First-principles data

Task: estimate the transition-state theory on CCSD(T)//ωB97M-V result for the gas-phase reaction SiH3(SiMe3) → SiH2 + SiHMe3 (remark: not checked against measurements; the saddle lies below the separated products).
Answer: log10(k∞/s⁻¹) at 200 °C -6.5, log10(k∞/s⁻¹) at 300 °C -2.3 and log10(k∞/s⁻¹) at 400 °C 0.5

Q: What does transition-state theory on ωB97M(2)//ωB97M-V give for the gas-phase reaction SiH2I2 → SiHI + HI (remark: not checked against measurements; the saddle lies below the separated products)?
A: The log10(k∞/s⁻¹) at 200 °C is -13.3, the log10(k∞/s⁻¹) at 300 °C is -8.5 and the log10(k∞/s⁻¹) at 400 °C is -5.1.